{"formula": "Se6Sn2Te", "sg": "#12", "case": "two-dimensional (2D) nanosheet, 1-layer-thick film", "xc": "HSE06+D3", "valence band maximum below the vacuum level [eV]": 5.94}
{"formula": "Bi3SbSe6", "sg": "P21/m", "case": "(010) surface, 4.1 Å film", "xc": "N12", "valence band maximum below the vacuum level [eV]": 4.96}
{"formula": "Br2Pb2S", "sg": "#63", "case": "two-dimensional (2D) nanosheet, 2 layers thick", "xc": "HSE06", "valence band maximum below the vacuum level [eV]": 5.75}
{"formula": "As2Se3", "case": "two-dimensional (2D) nanosheet", "xc": "r2SCAN", "valence band maximum below the vacuum level [eV]": 5.23}